{"formula": "antipolar Pbca-HfO₂ with 6.25% of the host cations replaced by titanium", "case": "epitaxially strained to the (111) plane of the polar phase at -2% biaxial strain, in its own lowest-energy orientation, single Hf₃₀Ti₂O₆₄ SQS", "xc": "r2SCAN+rVV10", "V/N_cation [Å³]": 31.91, "average in-plane stress (positive = tensile, negative = compressive) [GPa]": -8.0}
{"formula": "wurtzite AlN with 8.33% Zn and 8.33% Ti on the cation sublattice", "case": "(0001)-oriented film at +1% biaxial strain, single Al₄₀Zn₄Ti₄N₄₈ special quasirandom structure, lowest unconstrained polarization-switching path found for 48 formula units", "xc": "r2SCAN+rVV10", "transition-state cell volume normalized per cation site [Å³]": 21.78, "c/a ratio at the transition state": 1.581, "calculated band-gap energy (at the transition state) [eV]": 1.97}
{"formula": "rock salt Al0.67Sc0.33N with P on 2.08% of the anion sites", "case": "zero stress, one Al₃₂Sc₁₆PN₄₇ special quasirandom structure (SQS)", "xc": "r2SCAN+rVV10", "V/N_cation [Å³]": 19.04}
{"formula": "hexagonal wurtzite Al₀.₇₅Sc₀.₂₅N with 4.17% anion-site As doping", "case": "cell relaxed to zero stress, single Al₃₆Sc₁₂N₄₆As₂ SQS, all units switched together via the layered hexagonal phase", "xc": "r2SCAN+rVV10", "transition-state cell volume normalized per cation site [Å³]": 22.11, "c/a ratio at the transition state": 1.275, "calculated band-gap energy (at the transition state) [eV]": 1.69}
{"formula": "indium-doped HfO₂ in the polar Pca2_1 phase, In on 6.25% of cation sites with compensating V_O on 1.56% of O sites", "case": "(111)-oriented film at 0% epitaxial strain, biaxial, one Hf₃₀In₂O₆₃ special quasirandom structure, uniform switching in which polar layers become spacers and vice versa", "xc": "r2SCAN+rVV10", "remark": "another path to the same state is lower", "transition-state cell volume normalized per cation site [Å³]": 34.80, "calculated band-gap energy (at the transition state) [eV]": 3.91}
{"formula": "strontium-doped Hf₀.₅Zr₀.₅O₂ in the polar Pca2_1 phase, Sr on 3.12% of cation sites with compensating V_O on 1.56% of O sites", "case": "(111)-oriented film at +2% biaxial strain, single Zr₁₆Hf₁₅SrO₆₃ special quasirandom structure, lowest unconstrained polarization-switching path found for 32 formula units", "xc": "r2SCAN+rVV10", "transition-state cell volume normalized per cation site [Å³]": 34.11, "calculated band-gap energy (at the transition state) [eV]": 4.48}
{"formula": "polar o-phase Hf₀.₅Zr₀.₅O₂ (Pca2_1) doped with Mg on 3.12% of cation sites, with 1.56% of the O sites vacant for charge compensation and a further 1.56% vacant uncompensated", "case": "zero stress, one Zr₁₆Hf₁₅MgO₆₂ special quasirandom structure (SQS)", "xc": "r2SCAN+rVV10", "V/N_cation [Å³]": 33.39, "mean polar shift of the anions from ideal fluorite positions [Å]": 0.271}
{"formula": "polar orthorhombic (Pca21) ZrO2 with Ga on 6.25% of the cation sites and compensating vacancies on 1.56% of the O sites", "case": "(001) film at +1% biaxial strain, one quasi-random Zr30Ga2O63 cell, lowest unconstrained path found for polarization reversal in 32 formula units", "xc": "r2SCAN+rVV10", "transition-state cell volume normalized per cation site [Å³]": 34.30, "calculated band-gap energy (at the transition state) [eV]": 4.04}
{"formula": "Li/Ta co-doped zinc-blende AlN (8.33% Li and 8.33% Ta, as fractions of cation sites)", "case": "zero stress, one Al₄₀Li₄Ta₄N₄₈ special quasirandom structure (SQS)", "xc": "r2SCAN+rVV10", "V/N_cation [Å³]": 21.55}
{"formula": "wurtzite GaN with P on 4.17% of the anion sites", "case": "stress-free, Ga48P2N46 cell, lowest unconstrained path found for polarization reversal in 48 formula units", "xc": "r2SCAN+rVV10", "transition-state cell volume normalized per cation site [Å³]": 23.62, "c/a ratio at the transition state": 1.627, "calculated band-gap energy (at the transition state) [eV]": 1.73}
{"formula": "polar orthorhombic (Pca21) ZrO2 with Al on 12.5% of the cation sites and compensating vacancies on 3.12% of the O sites", "case": "(111) film at +2% biaxial strain, one quasi-random Zr28Al4O62 cell", "xc": "r2SCAN+rVV10", "remark": "the polar phase is strongly distorted", "V/N_cation [Å³]": 33.88, "mean polar shift of the anions from ideal fluorite positions [Å]": 0.160, "average in-plane stress (positive = tensile, negative = compressive) [GPa]": 3.8}
{"formula": "hexagonal wurtzite Zn₀.₆₇Mg₀.₃₃O with 2.08% anion-site Se doping", "case": "cell relaxed to zero stress, single Zn₃₂Mg₁₆O₄₇Se SQS, all units switched together via the layered hexagonal phase", "xc": "r2SCAN+rVV10", "transition-state cell volume normalized per cation site [Å³]": 22.75, "c/a ratio at the transition state": 1.298, "calculated band-gap energy (at the transition state) [eV]": 1.77}
{"formula": "Pca2₁ ZrO₂ with Zn on 6.25% and W on 6.25% of the cation sites", "case": "cell relaxed to zero stress, single Zr₂₈Zn₂W₂O₆₄ SQS, lowest-energy polarization inversion path found with no imposed uniformity, 32 f.u.", "xc": "r2SCAN+rVV10", "transition-state cell volume normalized per cation site [Å³]": 33.96, "calculated band-gap energy (at the transition state) [eV]": 3.09}
{"formula": "layered hexagonal (held flat) GaN with Ca on 16.7% of the cation sites and Si on 16.7% of the cation sites", "case": "clamped to the wurtzite phase's (0001) plane at -2% biaxial strain, one quasi-random Ga32Ca8Si8N48 cell", "xc": "r2SCAN+rVV10", "V/N_cation [Å³]": 25.08, "lattice parameter ratio c/a": 1.821, "average in-plane stress (positive = tensile, negative = compressive) [GPa]": -5.0}
{"formula": "Zn-doped layered hexagonal BeO (8.33% of cation sites, layers held flat)", "case": "zero stress, one Be₄₄Zn₄O₄₈ special quasirandom structure (SQS)", "xc": "r2SCAN+rVV10", "V/N_cation [Å³]": 16.63, "lattice parameter ratio c/a": 1.871}
{"formula": "Si-doped wurtzite Al₀.₇₅Sc₀.₂₅N with Si on 6.25% of cation sites and charge-compensating vacancies on 2.08% of cation sites", "case": "(0001)-oriented film at -3% biaxial strain, single Al₃₂Sc₁₂Si₃N₄₈ special quasirandom structure, lowest unconstrained polarization-switching path found for 48 formula units", "xc": "r2SCAN+rVV10", "transition-state cell volume normalized per cation site [Å³]": 22.29, "c/a ratio at the transition state": 1.702, "calculated band-gap energy (at the transition state) [eV]": 2.90}
{"formula": "Y-doped antipolar orthorhombic Pbca Hf₀.₂₅Zr₀.₇₅O₂ with 6.25% Y on the cation sites and 1.56% charge-compensating O vacancies on the O sites", "case": "zero stress, one Zr₂₃Hf₇Y₂O₆₃ special quasirandom structure (SQS)", "xc": "r2SCAN+rVV10", "V/N_cation [Å³]": 33.84}
{"formula": "antipolar Pbca phase of ZrO₂", "case": "on a (101) polar-phase template at -3% epitaxial strain, each phase in its own minimum-energy orientation", "xc": "r2SCAN+rVV10", "V/N_cation [Å³]": 32.63, "average in-plane stress (positive = tensile, negative = compressive) [GPa]": -11.4}
{"formula": "cubic rocksalt (B1) AlN with zinc and germanium substituting 4.17% and 4.17% of the cations, respectively", "case": "zero stress, one Al₄₄Zn₂Ge₂N₄₈ special quasirandom structure (SQS)", "xc": "r2SCAN+rVV10", "V/N_cation [Å³]": 16.64}
{"formula": "O-deficient orthorhombic Pca2_1 Hf₀.₅Zr₀.₅O₂ with uncompensated vacancies on 1.56% of the O sites", "case": "(111)-oriented film at -2% epitaxial strain, biaxial, one Hf₁₆Zr₁₆O₆₃ special quasirandom structure, uniform switching in which polar layers become spacers and vice versa", "xc": "r2SCAN+rVV10", "transition-state cell volume normalized per cation site [Å³]": 33.24, "calculated band-gap energy (at the transition state) [eV]": 1.60}
{"formula": "Pca2₁ ZrO₂ with Si on 3.12% and Ti on 3.12% of the cation sites", "case": "cell relaxed to zero stress, single Zr₃₀SiTiO₆₄ SQS, lowest-energy polarization inversion path found with no imposed uniformity, 32 f.u.", "xc": "r2SCAN+rVV10", "remark": "the polar phase is strongly distorted", "transition-state cell volume normalized per cation site [Å³]": 33.88, "calculated band-gap energy (at the transition state) [eV]": 3.70}
{"formula": "layered hexagonal (held flat) AlN with Ca on 16.7% of the cation sites and Ti on 16.7% of the cation sites", "case": "clamped to the wurtzite phase's (0001) plane at +1% biaxial strain, one quasi-random Al32Ca8Ti8N48 cell", "xc": "r2SCAN+rVV10", "V/N_cation [Å³]": 20.98, "lattice parameter ratio c/a": 1.370, "average in-plane stress (positive = tensile, negative = compressive) [GPa]": -20.0}
{"formula": "lutetium-doped HfO₂ in the polar Pca2_1 phase, Lu on 6.25% of cation sites with compensating V_O on 1.56% of O sites", "case": "epitaxially strained to the (111) plane of the polar phase at 0% biaxial strain, in its own lowest-energy orientation, single Hf₃₀Lu₂O₆₃ SQS", "xc": "r2SCAN+rVV10", "V/N_cation [Å³]": 33.39, "average in-plane stress (positive = tensile, negative = compressive) [GPa]": 0.2}
{"formula": "wurtzite GaN with 8.33% Be and 8.33% Ti on the cation sublattice", "case": "cell relaxed to zero stress, single Ga₄₀Be₄Ti₄N₄₈ SQS, lowest-energy polarization inversion path found with no imposed uniformity, 48 f.u.", "xc": "r2SCAN+rVV10", "transition-state cell volume normalized per cation site [Å³]": 22.69, "c/a ratio at the transition state": 1.638, "calculated band-gap energy (at the transition state) [eV]": 2.16}